{"formula": "4H-carborundum", "case": "Sc–vacancy defect pair (Sc_Si–V_C), 4H polytype, charge -2, spin 1/2, on the hexagonal site of C and the quasi-cubic site of Si, about Cs symmetry, nucleus: C with 4 Si at 1.85 to 1.90 Å, 3.58 Å from the atom with the most spin, mean of 2 alike", "xc": "PBEsol on HSE06 geometries", "isotropic ¹³C hyperfine coupling a [MHz]": 8.62, "axial ¹³C hyperfine coupling b (A∥ = a + 2b) [MHz]": 1.86, "net spin on the atom (in its Voronoi cell) [electrons]": 0.018}
{"formula": "corundum (aluminum(III) oxide)", "case": "C–La defect pair (C_Al–La_Al), charge -2, spin 1/2, about C1 symmetry, nucleus: C with 2 O at 1.41 to 1.43 Å, 1 Al at 2.11 Å and 1 La at 2.78 Å, part of the defect and with the most spin", "xc": "HSE", "isotropic ¹³C hyperfine coupling a [MHz]": 245, "axial ¹³C hyperfine coupling b (A∥ = a + 2b) [MHz]": 84.2, "net spin on the atom (in its Voronoi cell) [electrons]": 0.724, "net s spin on the atom (in its PAW sphere) [electrons]": 0.047, "net p spin on the atom (in its PAW sphere) [electrons]": 0.423}
{"formula": "cubic diamond (carbon)", "case": "N–S defect pair (N_C–S_C), charge 0, spin 1/2, about Cs symmetry, nucleus: C with 4 C at 1.54 to 1.56 Å, 2.47 Å from the atom with the most spin, mean of 2 alike", "xc": "HSE", "remark": "this charge is never the stable one", "isotropic ¹³C hyperfine coupling a [MHz]": 51.0, "axial ¹³C hyperfine coupling b (A∥ = a + 2b) [MHz]": 0.52, "net spin on the atom (in its Voronoi cell) [electrons]": 0.024, "net s spin on the atom (in its PAW sphere) [electrons]": 0.006}
{"formula": "ferroelectric orthorhombic hafnium(IV) oxide", "case": "C–F defect pair (C_O–F_O), charge +2, spin 1/2, on the O site with 3 Hf at a mean 2.10 Å and the O site with 3 Hf at a mean 2.10 Å, about C1 symmetry, nucleus: C with 1 O at 1.43 Å and 4 Hf at 2.17 to 2.85 Å, part of the defect and with the most spin", "xc": "HSE", "remark": "the electron may be partly the host's own", "isotropic ¹³C hyperfine coupling a [MHz]": 33.7, "axial ¹³C hyperfine coupling b (A∥ = a + 2b) [MHz]": 57.6, "net spin on the atom (in its Voronoi cell) [electrons]": 0.629, "net s spin on the atom (in its PAW sphere) [electrons]": 0.015, "net p spin on the atom (in its PAW sphere) [electrons]": 0.304}
{"formula": "wurtzite aluminium nitride", "case": "C–Li defect pair (C_N–Li_Al), charge -2, spin 1/2, about C3v symmetry, nucleus: C with 3 Al at 1.89 Å and 1 Li at 2.21 Å, part of the defect and with the most spin", "xc": "r²SCAN on HSE06 geometries", "remark": "in a test radical the isotropic part was over 25% off the all-electron value", "isotropic ¹³C hyperfine coupling a [MHz]": 93.8, "axial ¹³C hyperfine coupling b (A∥ = a + 2b) [MHz]": 61.3}
{"formula": "monoclinic zirconium(IV) oxide", "sg": "P21/c", "case": "C–Hf defect pair (C_O–Hf_Zr), charge +3, spin 1/2, on the O site with 3 Zr at a mean 2.09 Å, about C1 symmetry, nucleus: C with 2 O at 1.38 to 1.39 Å, 2 Zr at 2.33 to 2.64 Å and 1 Hf at 2.46 Å, part of the defect and with the most spin", "xc": "r²SCAN on HSE06 geometries", "remark": "in a test radical the isotropic part was over 25% off the all-electron value", "isotropic ¹³C hyperfine coupling a [MHz]": 136, "axial ¹³C hyperfine coupling b (A∥ = a + 2b) [MHz]": 59.0}
{"formula": "Si2N2O (disilicon dinitride oxide)", "sg": "Cmc21", "case": "C–N defect pair (C_N–N_O), charge +1, spin 1/2, about C1 symmetry, nucleus: C with 1 N at 1.48 Å and 3 Si at 1.83 to 2.02 Å, part of the defect, 1.48 Å from the atom with the most spin", "xc": "DD-PBE0 on HSE06 geometries", "isotropic ¹³C hyperfine coupling a [MHz]": 6.10, "axial ¹³C hyperfine coupling b (A∥ = a + 2b) [MHz]": 28.2, "net spin on the atom (in its Voronoi cell) [electrons]": 0.277}